compound	method	d(C_ads–Cu_surf), shortest [Å]	longest C-C bond length in the adsorbate [Å]	C–H bond length in the adsorbate [Å]	C–O bond length in the adsorbate [Å]
CCHCO adsorbed on Cu(111)	rev-vdW-DF2	1.92	1.42	1.09	1.16